formula; system; theory; remark; smallest-magnitude principal value of the ⁶³Cu hyperfine tensor [MHz]; principal value of A(⁶³Cu) with the second-largest magnitude [MHz]; principal copper-63 hyperfine component of greatest magnitude [MHz]; core-polarization contribution to the isotropic hyperfine coupling constant of ⁶³Cu [MHz]
beta-SiC; copper incorporated on the silicon sublattice (CuSi), 3C polytype, charge -1, spin 1, about C3v symmetry, nucleus: Cu with 4 C at 1.99 to 2.02 Å, part of the defect and with the most spin; hybrid DFT (HSE06); "transition-metal guests' couplings missed their lab check; much of the isotropic part may be the PAW potential's error; the orbital term is left out, and may be large"; -97.2; -97.2; -250; -63.9